Computed values

Crystal & Symmetry & Case & Theory & Electron affinity χ [eV] \\
\hline
LaSO & #64 & (110) surface plane, film 5.4 angstroms in thickness & GGA-PBE & 1.97 \\
CaH2O2 & #164 & two-dimensional (2D) nanosheet, N = 4 layers & HSE06@PBE & 0.87 \\